Calculated properties

Formula	Symmetry	System	Method	Result
(PH4)Cl·3HF	P1	-	r²SCAN+rVV10	theoretical density 1.65 g/cm^3; ΔE vs. competing phases 21 meV/atom; crystal binding energy relative to isolated atoms 2.97 eV per atom
Ba$_4$ScNb$_3$O$_{12}$ (210) surface	#229	-	r²SCAN	WF 1.57 eV
Nb$_3$SI$_7$	#12	-	r²SCAN+D4	volume 35.2 Å3/atom
Fe$_4$NiPt	#156	-	r²SCAN	volume 12.6 Å3/atom
barium germanate	#2	-	r²SCAN	shear modulus 25 GPa; Young's modulus 65 GPa
Cd3MnO4	Pm-3m	-	r²SCAN+U	theoretical density 7.51 g/cm^3; ΔE vs. competing phases 32 meV/atom
Sn$_3$As$_2$Te	#164	-	PBEsol with the coupling to phonons	linear specific heat coefficient 11.98 mJ/(mol K²)
Y2Cu(SO4)2(TeO3)2	P-1	-	r²SCAN+U	ΔH$_f$ -2.09 eV per atom
Li$_2$Ni$_5$TiO$_8$	#71	-	r²SCAN	bulk modulus K 173 GPa
Tb4MgAs4Te	I-4	-	r²SCAN	shear modulus 49 GPa; Young's modulus 120 GPa
CdGa$_4$ON$_4$	#160	temperature: 300	r²SCAN	κ$_L$ along c at 300 K (r2SCAN-BTE) 8.83 W/(m·K)
cubic perovskite SrVO$_3$	-	-	r²SCAN	site magnetic moment (max.) 0.82 μ_B; net magnetization 0.21 T; abs((N_↑ − N_↓)/(N_↑ + N_↓)) at E$_F$ 99 %; energy of the lowest non-ferromagnetic order relative to the ferromagnetic state 4 meV per magnetic atom
Tl$_2$Ta$_4$O$_{11}$	#15	-	G0W0@r²SCAN	calculated E$_g$,dir − E$_g$ (G0W0, no excitonic effects) 0.06 eV
LiAlGe2P4	I-4	-	HSE	calculated smallest valence-to-conduction band separation at the same k-point 2.05 eV; theoretical density 3.13 g/cm^3; ΔE vs. competing phases 18 meV/atom
Ti$_3$InO (100) surface	#221	-	r²SCAN	E$_{surf}$ 1.50 J m⁻²
Bi$_2$Te	#164	-	HSE06, intrinsic part, bands filled at 300 K	spin Hall conductivity (HSE06) 606 ħ/e S/cm; HSE06 spin Hall conductivity with spin polarization parallel to the spin current 300 ħ/e S/cm